At the DFT-PBEsol level, the InAl₃As₄ (010) surface (Cm, #8) (6.1-Å-thick slab) shows a surface energy of 0.77 J/m². According to DFT-PBE, the HfZr₂N₃ (10-10) surface (P-3m1, #164) (8.4-Å-thick slab) has a surface energy of 2.43 J/m². According to DFT-PBE, the Ni₅Li₄Ga (110) surface (P4/m, #83) (13.2-Å-thick slab) has a surface energy of 1.22 J/m². At the DFT-PBE level, the (11-20) surface of NiAgAl2 (R3m) (5.7 Å film) shows a surface energy of 1.10 J/m². According to DFT-PBEsol, the IrPd₂NiGe₂ (001) surface (P-4m2, #115) (19.1-Å-thick slab) has a surface energy of 1.41 J/m². At the DFT-PBEsol level, the Ag₂In₃ (0001) surface (P-3m1, #164) (11.7-Å-thick slab) shows a surface energy of 0.57 J/m². According to DFT-PBEsol, the (11-20) surface of HfWN2 (P-6m2) (7.3 Å film) has a surface energy of 2.68 J/m². At the DFT-PBEsol level, the (001) surface of TaNb2CN2 (Immm) (18.7 Å film) shows a surface energy of 1.99 J/m². At the DFT-PBE level, the WC-type MoC (11-20) surface (7.3-Å-thick slab) shows a surface energy of 3.33 J/m². At the rev-vdW-DF2 level, the Ag₃In (10-10) surface (P-3m1, #164) (5.2-Å-thick slab) (remark: doubtful: it includes the strain energy of another functional's geometry) shows a surface energy of 0.69 J/m². According to vdW-DF-cx, the (100) surface of In4S5Se (C2) (9.7 Å film) (remark: doubtful: it includes the strain energy of another functional's geometry) has a surface energy of 0.56 J/m². At the DFT-PBEsol level, the TiO₂ (001) surface (Pnma, #62) (4.5-Å-thick slab) shows a surface energy of 0.80 J/m². Measurements on TiO2 (rutile, P42/mnm) find a mean surface energy of 2.2 J/m² (calorimetry).